Relaxed structures from a DFT study of interstitial O near the interface of orthorhombic Hf0.5Zr0.5O2(100) on amorphous SiO2

They can include metastable forms and reference structures, such as a clean host or a free molecule. Learned potentials proposed many of the starting structures, and made any amorphous part.

A periodic cell (Hf50O349Si74Zr50, charge +2), relaxed in HSE06:
523
Lattice="11.3553 11.343 0 -11.2586 11.343 0 0 0 25.8547" pbc="T T T"
O -1.638 8.007 0.035
O -0.096 10.232 0.054
O -0.315 16.756 0.109
O 2.835 17.318 0.055
O -1.49 19.201 0.107
O -0.125 21.613 0.127
O 2.884 6.019 0.154
O 5.001 7.657 0.244
O 7.33 8.852 0.234
O -4.467 12.41 0.201
O 6.78 12.447 0.182
O 0.341 6.803 0.31
O -6.606 7.785 0.276
O -4.153 8.811 0.286
O -8.868 10.805 0.315
O 9.359 13.248 0.295
O -1.906 13.29 0.281
O 2.46 10.91 0.359
O -6.39 15.454 0.433
O 4.962 15.587 0.401
Zr -2.191 4.142 0.95
Hf 1.084 4.989 0.937
Hf 3.58 9.282 1.038
Zr 2.469 13.099 0.954
Zr -8.837 13.207 0.959
Zr -2.116 15.497 1.026
Zr -0.012 8.59 1.228
Hf 1.38 16.263 1.215
Zr 4.645 5.844 1.278
Zr -4.431 10.703 1.299
Zr 6.84 10.723 1.274
Hf 5.955 14.189 1.345
Zr 4.662 17.283 1.274
Zr 0.105 19.944 1.298
Hf -3.088 7.416 1.408
Hf -7.644 9.559 1.391
Hf -0.777 11.945 1.414
Hf -5.33 14.13 1.374
Hf -3.065 18.73 1.428
Hf 10.512 11.965 1.451
O -2.496 10.747 1.717
O -0.395 3.732 1.843
O 8.785 10.771 1.782
O -7.003 12.921 1.798
O 4.299 13.029 1.794
O -0.302 15.003 1.808
O 2.024 19.833 1.836
O -4.767 6.274 1.859
O 1.873 8.485 1.886
O -4.66 17.513 1.862
O 2.026 3.431 2.435
O 5.345 10.12 2.413
O 0.97 12.422 2.447
O -3.518 14.707 2.432
O 7.713 14.709 2.425
O 0.954 1.101 2.485
O -5.932 10.137 2.504
O 2.059 14.71 2.503
O 3.096 16.92 2.519
O -2.446 5.641 2.588
O -1.404 7.941 2.581
O -2.355 16.981 2.555
O -1.386 19.315 2.573
O 3.244 5.605 2.67
O 4.163 7.945 2.653
O -0.278 10.239 2.7
O 6.527 12.405 2.737
O 0.683 17.691 2.729
O -0.211 21.584 2.705
O -7.115 7.922 2.768
O -4.754 12.41 2.759
O 0.715 6.175 2.925
O 7.482 8.664 2.947
O -3.803 8.724 2.978
O -8.254 10.754 3.037
O 3.032 10.806 3.014
O -5.939 15.357 3.027
O 5.311 15.479 2.985
O -1.506 1.658 3.115
O -1.467 12.967 3.098
Zr 0.264 2.88 3.622
Zr 2.432 7.343 3.617
Zr 4.667 11.882 3.622
Zr 0.266 14.157 3.649
Zr -4.247 5.148 3.656
Zr 9.26 9.721 3.73
Zr -6.585 11.931 3.698
Zr -4.217 16.471 3.675
Zr 2.49 18.723 3.668
Zr -2.02 9.707 3.752
Hf 3.436 4.104 4.032
Hf -0.996 6.318 4.025
Hf -5.599 8.607 4.046
Hf 5.647 8.619 3.97
Hf -10.057 10.939 4.019
Hf 1.278 10.881 3.981
Hf -3.28 13.175 4.041
Hf 7.998 13.183 4.02
Hf 3.5 15.419 4.02
Hf -0.97 17.699 4.015
O -0.952 4.267 4.517
O -5.439 6.565 4.507
O 5.839 6.553 4.464
O 1.276 8.812 4.506
O -3.193 11.129 4.541
O 8.104 11.128 4.524
O -7.743 13.359 4.474
O 3.596 13.374 4.478
O -0.878 15.641 4.483
O 1.33 20.18 4.469
O 0.512 1.322 5.045
O 5.076 10.372 5.029
O 0.578 12.621 5.019
O 7.348 14.935 5.045
O 2.841 17.167 5.042
O 2.764 5.841 5.122
O -1.724 8.112 5.069
O -6.232 10.372 5.067
O -3.937 14.921 5.064
O -1.669 19.463 5.059
O 1.698 3.574 5.233
O -2.815 5.844 5.227
O 1.739 14.904 5.235
O -2.761 17.196 5.198
O -7.346 8.096 5.307
O 3.965 8.102 5.262
O -0.574 10.387 5.283
O -5.069 12.661 5.332
O 6.256 12.662 5.337
O -0.512 21.748 5.267
O 6.987 8.85 5.648
O 0.315 17.916 5.622
O 0.2 6.555 5.71
O -4.309 8.856 5.699
O -8.816 11.123 5.709
O 2.502 11.115 5.703
O -2.036 13.407 5.738
O -6.554 15.633 5.71
O 4.744 15.628 5.706
O 9.218 13.394 5.753
Zr -2.192 4.101 6.308
Zr 4.574 6.371 6.297
Zr 0.091 8.645 6.286
Zr -4.44 10.92 6.326
Zr 6.861 10.915 6.293
Zr -8.949 13.174 6.312
Zr 2.373 13.158 6.294
Zr -2.146 15.455 6.309
Zr 4.644 17.699 6.308
Zr 0.13 20.004 6.282
Hf -3.161 7.439 6.619
Hf -7.649 9.711 6.642
Hf 3.661 9.703 6.62
Hf -0.88 11.987 6.626
Hf 10.41 12.008 6.629
Hf 1.417 16.491 6.643
Hf -3.141 18.799 6.599
Hf 1.368 5.159 6.668
Hf 5.914 14.244 6.671
Hf -5.402 14.254 6.684
O -4.869 6.272 7.122
O 1.933 8.598 7.14
O -4.824 17.604 7.099
O 1.971 19.949 7.122
O -0.356 4.007 7.169
O -2.619 10.874 7.191
O 8.685 10.86 7.169
O -7.117 13.117 7.195
O 4.191 13.122 7.196
O -0.307 15.371 7.152
O 0.833 1.155 7.6
O 0.883 12.502 7.576
O 3.182 17.041 7.649
O -1.35 19.318 7.621
O 3.152 5.687 7.691
O -1.395 7.977 7.651
O -5.886 10.261 7.674
O 5.419 10.258 7.65
O -3.621 14.804 7.71
O 7.679 14.806 7.714
O -2.523 5.715 7.85
O -0.266 10.241 7.833
O -2.482 17.06 7.829
O -0.224 21.587 7.826
O 1.992 3.42 7.942
O -7.036 8.011 7.883
O 4.278 8.005 7.864
O 2.04 14.768 7.931
O -4.729 12.53 7.978
O 6.577 12.531 7.977
O 0.766 6.297 8.338
O -3.771 8.598 8.33
O 7.528 8.592 8.308
O 0.802 17.651 8.296
O -1.527 1.788 8.412
O -8.231 10.86 8.371
O 3.082 10.853 8.364
O -1.475 13.134 8.41
O -6.009 15.33 8.417
O 5.295 15.346 8.405
Zr -4.355 5.241 8.927
Zr 2.512 7.455 8.894
Zr -2.07 9.756 8.902
Zr 9.226 9.761 8.892
Zr -4.313 16.589 8.919
Zr 2.551 18.796 8.879
Zr 0.185 2.909 8.963
Zr -6.504 12.009 8.983
Zr 4.808 12.003 8.969
Zr 0.24 14.247 8.95
Hf -1.082 6.441 9.199
Hf -10.081 10.848 9.156
Hf 1.238 10.83 9.154
Hf -1.04 17.78 9.176
Hf -5.593 8.727 9.304
Hf 5.71 8.727 9.294
Hf 3.429 4.059 9.37
Hf -3.312 13.292 9.36
Hf 7.991 13.29 9.358
Hf 3.483 15.386 9.358
O 1.27 20.137 9.642
O -5.587 6.637 9.683
O 5.71 6.634 9.676
O 1.215 8.781 9.659
O -0.976 4.379 9.834
O -0.935 15.721 9.813
O -2.982 11.305 9.983
O 8.311 11.3 9.959
O -7.712 13.336 10.005
O 3.607 13.334 9.999
O 0.64 1.242 10.108
O 0.725 12.583 10.07
O -1.696 8.181 10.239
O 5.181 10.493 10.242
O 2.79 17.187 10.229
O -1.645 19.52 10.216
O 2.736 5.852 10.258
O -6.144 10.492 10.256
O -2.879 5.992 10.406
O -0.576 10.403 10.37
O -3.947 15.072 10.397
O 7.365 15.07 10.405
O -2.836 17.338 10.392
O -0.534 21.744 10.362
O -7.406 8.219 10.54
O 3.903 8.228 10.541
O 1.619 3.564 10.636
O -5.054 12.817 10.627
O 6.259 12.818 10.629
O 1.669 14.903 10.621
O -4.276 8.988 10.944
O 7.043 8.987 10.923
O 0.018 6.577 11.021
O -6.586 15.682 11.046
O 4.726 15.674 11.036
O 0.074 17.921 10.988
O -2.131 2.234 11.134
O -9.037 10.87 11.115
O 2.269 10.858 11.114
O -2.092 13.579 11.136
Zr 4.509 17.768 11.442
Zr 0.184 20.03 11.442
Zr -2.258 4.297 11.505
Zr 4.453 6.438 11.453
Zr 0.132 8.691 11.464
Zr -9.082 12.913 11.529
Zr 2.233 12.901 11.513
Zr -2.217 15.647 11.491
Zr -4.578 10.988 11.698
Zr 6.744 10.984 11.689
Hf -1.296 11.764 11.671
Hf 10.048 11.777 11.673
Hf -3.072 7.58 11.843
Hf 1.281 16.625 11.843
Hf -3.019 18.928 11.831
Hf 1.231 5.284 11.873
O -4.922 6.404 12.148
O 6.384 6.428 12.142
Hf -5.36 14.413 12.117
Hf 5.954 14.407 12.111
O 1.824 8.269 12.293
Hf -7.949 9.522 12.31
O 1.875 19.6 12.267
Hf 3.346 9.538 12.352
O -0.442 4.005 12.535
O -0.391 15.353 12.49
O 0.278 1.505 12.608
O -2.869 11.153 12.609
O 8.461 11.153 12.585
O 0.323 12.836 12.551
O 3.005 5.848 12.837
O 3.057 17.165 12.815
O -1.417 8.204 12.886
O -1.36 19.549 12.87
O -0.289 21.69 12.941
O -2.53 5.826 12.99
O -0.365 10.352 12.952
O -7.802 12.349 12.978
O 3.51 12.308 12.964
O -2.481 17.173 12.984
O -6.142 10.417 13.088
O 5.183 10.407 13.092
O -5.194 12.636 13.135
O 6.124 12.63 13.131
O -6.689 7.764 13.167
O 4.617 7.78 13.178
O -3.813 15.189 13.212
O 7.499 15.177 13.218
O 1.889 3.295 13.294
O 1.924 14.611 13.272
Si 0.279 2.882 13.435
Si 0.31 14.211 13.378
O -4.021 8.31 13.525
O 7.296 8.329 13.512
O 4.555 14.754 13.547
Si -5.202 7.262 13.566
Si 6.111 7.285 13.561
O -6.735 14.784 13.568
O 0.806 5.869 13.785
Si -6.478 11.869 13.794
Si 4.842 11.861 13.789
O 0.854 17.201 13.756
Si -0.989 9.298 14.035
Si -0.913 20.634 14.019
Si -3.498 5.175 14.144
Si -3.454 16.53 14.138
O -8.594 9.865 14.166
O 2.698 9.879 14.207
Si 2.28 6.15 14.336
Si 2.329 17.466 14.31
Si 3.167 3.531 14.4
Si 3.199 14.843 14.379
O -4.824 6.043 14.605
O -4.774 17.408 14.597
O 0.295 8.742 14.821
O -0.318 13.961 14.79
O 0.368 20.065 14.799
O -0.279 2.655 14.883
O -2.129 9.599 15.139
O 9.222 9.603 15.136
O 2.906 4.915 15.178
O 2.522 7.466 15.211
Si 1.857 8.949 15.211
O 2.936 16.226 15.158
O 2.595 18.783 15.174
Si 1.935 20.268 15.167
O -6.505 12.021 15.417
O 4.808 12.016 15.412
O -2.622 4.983 15.479
O -8.379 13.723 15.501
O 2.905 13.683 15.467
O -2.595 16.335 15.483
O 0.341 11.584 15.942
O -10.9 11.623 16.015
Si -0.251 13.065 16.133
Si -0.263 1.748 16.221
O -1.811 7.347 16.431
Si -7.145 13.18 16.389
Si 4.139 13.168 16.372
O -1.745 18.688 16.439
O 5.087 14.489 16.528
Si -2.134 8.927 16.632
O -1.785 12.9 16.59
O 9.54 12.897 16.62
O -6.165 14.477 16.559
Si -2.027 20.277 16.629
Si -1.91 5.764 16.72
O 1.745 9.56 16.727
Si -1.856 17.104 16.717
O 1.855 20.874 16.682
O -0.455 16.344 16.996
O -0.521 5.003 17.059
Si 0.485 10.487 17.153
O 0.595 13.95 17.18
Si 0.623 21.806 17.157
O 0.517 2.62 17.334
O 7.52 14.401 17.316
O -3.558 9.11 17.438
O 7.814 9.145 17.432
O -0.903 9.66 17.406
O -3.742 14.394 17.401
O -0.776 20.99 17.395
Si 6.065 14.923 17.739
Si -5.207 14.906 17.79
O -7.58 12.743 17.893
O 3.711 12.742 17.881
Si -2.523 13.492 17.893
Si 8.719 13.501 17.869
Si -0.125 15.125 18.021
Si -0.252 3.803 18.13
O -2.699 5.579 18.098
O 6.12 16.502 18.117
O -2.608 16.898 18.116
O -5.15 16.485 18.166
O -10.381 11.245 18.529
O 0.732 11.374 18.491
O -1.606 3.096 18.704
O -3.085 12.257 18.746
O 8.094 12.289 18.718
O -1.444 14.421 18.679
Si -4.266 8.887 18.912
Si 7.104 8.902 18.898
Si -3.999 5.794 18.987
Si -3.904 17.139 19.012
O -5.705 14.078 19.083
O 5.579 14.116 19.05
O -5.879 9.025 19.222
O 5.492 9.047 19.188
O 0.864 15.619 19.17
O -4.033 7.355 19.324
O 7.338 7.367 19.296
Si 4.289 13.196 19.347
O 0.625 4.313 19.359
Si -7.016 13.184 19.366
O 1.326 18.206 19.621
O 1.278 6.868 19.686
O -3.553 9.933 19.913
O 7.816 9.938 19.913
O 0.645 9.368 19.994
Si 0.305 10.926 19.986
O 10.085 11.245 20.036
Si -2.805 11.351 20.043
Si 8.508 11.39 19.988
Si 0.376 22.262 19.992
O 4.75 11.883 20.139
O -1.249 11.115 20.249
O -6.581 11.868 20.172
O 0.582 20.687 20.179
Si 1.224 16.718 20.257
O -3.866 4.999 20.378
Si 1.133 5.417 20.386
O 3.121 8.656 20.41
O -7.965 14.001 20.412
O 3.344 14.003 20.405
O -3.783 16.391 20.433
Si 1.575 8.207 20.546
O -8.257 8.66 20.458
Si -6.653 8.762 20.645
Si 4.718 8.774 20.606
Si 1.566 19.501 20.57
O 2.649 16.42 20.94
O 2.589 5.071 20.958
O -10.287 11.797 21.141
O 1.059 11.759 21.131
O -6.199 15.741 21.213
O -3.307 12.174 21.314
O 8.079 12.174 21.309
O 5.113 15.713 21.3
Si 3.562 3.905 21.443
O -6.153 7.42 21.407
O 5.246 7.442 21.364
Si 3.599 15.235 21.456
O 0.12 16.725 21.461
O 0.156 5.539 21.677
O -6.295 9.917 21.726
O 5.052 9.93 21.695
Si -6.609 11.489 21.748
Si 4.736 11.5 21.715
Si -4.686 15.948 21.692
Si 6.653 15.932 21.687
O 1.053 7.959 22.067
O 1.054 19.076 22.056
O 7.283 14.568 22.249
O -4.086 14.568 22.252
O -8.033 11.752 22.412
O 3.318 11.772 22.387
Si 7.304 12.975 22.435
O 5.812 12.373 22.544
Si -4.053 12.979 22.454
Si -9.605 12.023 22.568
Si 1.74 11.965 22.563
O -5.536 12.357 22.593
Si 0.414 17.732 22.692
O -4.684 5.783 22.795
Si 0.446 6.651 22.823
O -4.736 17.091 22.846
Si -5.818 6.932 22.907
Si 5.502 7.007 22.899
O 3.394 3.658 23.047
O 3.37 14.961 23.045
O 1.387 2.164 23.158
O 1.405 13.421 23.199
O 1.601 17.154 23.635
O -0.952 17.887 23.567
O 4.125 6.676 23.666
O -0.901 6.808 23.698
O 1.242 10.868 23.665
O -10.178 10.988 23.68
O 4.232 17.663 23.652
O 1.623 6.251 23.845
O -5.3 8.174 23.833
O 6.217 8.2 23.758
O 8.137 12.739 23.809
O -3.18 12.773 23.812
Si 2.507 2.853 24.138
Si 2.517 14.153 24.165
Si 2.82 17.888 24.393
O 2.745 19.568 24.352
Si 2.848 6.948 24.65
O 1.418 19.99 24.591
O -7.967 13.08 24.994
O 3.355 13.056 24.986
Si -1.249 17.811 25.148
O 2.718 8.475 25.161
Si 1.145 11.056 25.246
Si -1.122 6.472 25.279
Si -5.562 8.713 25.314
Si 5.933 8.677 25.253
Si -10.212 11.047 25.277
Si -3.303 13.277 25.311
Si 7.98 13.267 25.296
O 0.842 19.019 25.406
O 1.867 3.587 25.498
O -0.629 4.823 25.534
O 5.262 10.1 25.645
O 7.495 14.772 25.648
O 1.899 14.868 25.563
O -6.13 10.176 25.747
O -3.807 14.761 25.705
O -2.684 17.154 25.686
O 0.617 1.189 25.835
O -2.664 5.915 25.837
O 0.638 12.521 25.765
